Compound, Case, Method, Remark, Result
"a 2-atom Sb cluster on a free monolayer of MoS2, with one top S in 16 missing", "lowest form found, unreacted with the surface", rev-vdW-DF2, the same calculation in r2SCAN+rVV10 missed its lab check; each separated part has a vacancy of its own; the flat form isn't level, binding energy per atom against isolated adatoms (positive if bound) -0.88 eV; energy to detach one atom as an isolated adatom -1.75 eV
2-atom aluminum cluster on the bare (001) face of β-Mo2N, "lowest total energy among the structures sampled, no cluster-surface reaction", r2SCAN+rVV10, this method missed its lab check; the slab's magnetism may be an artefact, binding energy per atom against isolated adatoms (positive if bound) 0.07 eV; energy to detach one atom as an isolated adatom 0.14 eV; energy per atom relative to the bulk metal -0.40 eV; binding energy per atom against free atoms (positive if bound) 4.14 eV
adsorbed Au cluster of size n = 3 on Ir(111), "lowest total energy among the structures sampled, no cluster-surface reaction", RPBE, the same calculation in r2SCAN+rVV10 missed its lab check, binding energy per atom against isolated adatoms (positive if bound) 0.05 eV; energy to detach one atom as an isolated adatom 0.12 eV; energy per atom relative to the bulk metal -0.01 eV; binding energy per atom against free atoms (positive if bound) 2.47 eV
Ag_3 cluster on the clean TiC(100) surface, "lowest total energy among the structures sampled, no cluster-surface reaction", RPBE, the same calculation in r2SCAN+rVV10 missed its lab check, binding energy per atom against isolated adatoms (positive if bound) 0.50 eV; energy to detach one atom as an isolated adatom 1.15 eV; energy per atom relative to the bulk metal 0.49 eV; binding energy per atom against free atoms (positive if bound) 1.53 eV
W_4 cluster on the clean m-HfO2(-111) surface, "lowest total energy among the structures sampled, no cluster-surface reaction", r2SCAN+rVV10, this method missed its lab check; rests on an intact structure that is metastable against reacting with the surface, binding energy per atom against isolated adatoms (positive if bound) 2.84 eV; energy to detach one atom as an isolated adatom 4.34 eV; energy to split into adsorbed clusters of 2 and 2 atoms 5.08 eV
adsorbed Cu cluster of size n = 4 on Ru(0001), "lowest total energy among the structures sampled, no cluster-surface reaction", r2SCAN+rVV10, this method missed its lab check; the program warned about an electronic state, binding energy per atom against isolated adatoms (positive if bound) 0.25 eV; energy to detach one atom as an isolated adatom 0.36 eV
a 2-atom Re cluster on monolayer WSe2, "lowest form found, unreacted with the surface", HSE06+D3(BJ)//r2SCAN+rVV10, the same calculation in r2SCAN+rVV10 missed its lab check; rests on an intact structure that is metastable against reacting with the surface, binding energy per atom against isolated adatoms (positive if bound) 1.68 eV; energy to detach one atom as an isolated adatom 3.36 eV; binding energy per atom against free atoms (positive if bound) 2.46 eV
adsorbed Cu cluster of size n = 3 on Mo(110), "lowest total energy among the structures sampled, no cluster-surface reaction", r2SCAN+rVV10, this method missed its lab check, binding energy per atom against isolated adatoms (positive if bound) 0.20 eV; energy to detach one atom as an isolated adatom 0.34 eV; energy per atom relative to the bulk metal 0.18 eV; binding energy per atom against free atoms (positive if bound) 3.96 eV
W cluster of 6 atoms on β-Si3N4(10-10) carrying 4.5 NH2/nm² and 4.5 NH/nm², "lowest total energy among the structures sampled, no cluster-surface reaction", HSE06+D3(BJ)//r2SCAN+rVV10, the same calculation in r2SCAN+rVV10 missed its lab check; may include a change of the surface itself; rests on an intact structure that is metastable against reacting with the surface, binding energy per atom against isolated adatoms (positive if bound) 3.76 eV
Ru_6 cluster on the clean IrO2(110) surface, "lowest total energy among the structures sampled, no cluster-surface reaction", RPBE, the same calculation in r2SCAN+rVV10 missed its lab check; may include a change of the surface itself; the thin slab distorts, binding energy per atom against isolated adatoms (positive if bound) 1.43 eV; energy to detach one atom as an isolated adatom 2.07 eV
5-atom Sb cluster on a single sheet of h-BN, "lowest total energy among the structures sampled, no cluster-surface reaction", PBEsol, the same calculation in r2SCAN+rVV10 missed its lab check; a cluster changed between flat and heaped in this method, binding energy per atom against isolated adatoms (positive if bound) 2.44 eV; energy to detach one atom as an isolated adatom 1.77 eV; binding energy per atom against free atoms (positive if bound) 2.49 eV; energy to split into adsorbed clusters of 3 and 2 atoms 2.57 eV
Sn_4 cluster on the clean AlN(10-10) surface, "lowest total energy among the structures sampled, no cluster-surface reaction", r2SCAN+rVV10, this method missed its lab check, binding energy per atom against isolated adatoms (positive if bound) 0.62 eV; energy to detach one atom as an isolated adatom 0.92 eV; binding energy per atom against free atoms (positive if bound) 3.46 eV; energy to split into adsorbed clusters of 2 and 2 atoms 1.24 eV
"Ni_2 on H-terminated Si(100)-(2×1), one H per dimer atom", "lowest-energy isomer located, incl. any surface reaction", PBEsol, "the same calculation in r2SCAN+rVV10 missed its lab check; an atom lies within the surface; it reacts with the surface, and a lower structure may well be missing", binding energy per atom against isolated adatoms (positive if bound) 0.02 eV; energy per atom relative to the bulk metal 0.36 eV; binding energy per atom against free atoms (positive if bound) 5.10 eV
adsorbed W cluster of size n = 6 on Ti(0001), "lowest total energy among the structures sampled, no cluster-surface reaction", r2SCAN+rVV10, this method missed its lab check; rests on an intact structure that is metastable against reacting with the surface; the slab's magnetism may be an artefact, binding energy per atom against isolated adatoms (positive if bound) 1.19 eV; energy to detach one atom as an isolated adatom 1.45 eV; energy per atom relative to the bulk metal 1.68 eV; binding energy per atom against free atoms (positive if bound) 6.67 eV; energy to split into adsorbed clusters of 4 and 2 atoms 1.61 eV; energy to split into adsorbed clusters of 3 and 3 atoms 1.35 eV
adsorbed Bi cluster of size n = 5 on W(110), "lowest total energy among the structures sampled, no cluster-surface reaction", r2SCAN+rVV10, this method missed its lab check, binding energy per atom against isolated adatoms (positive if bound) -0.08 eV; binding energy per atom against free atoms (positive if bound) 4.36 eV; energy to split into adsorbed clusters of 3 and 2 atoms 0.01 eV
"3-atom Ag cluster on clean Ge(100), p(2×2) asymmetric-dimer reconstruction", "lowest total energy among the structures sampled, no cluster-surface reaction", r2SCAN+rVV10, this method missed its lab check; may include a change of the surface itself, binding energy per atom against isolated adatoms (positive if bound) 0.28 eV; energy per atom relative to the bulk metal 0.58 eV; binding energy per atom against free atoms (positive if bound) 2.59 eV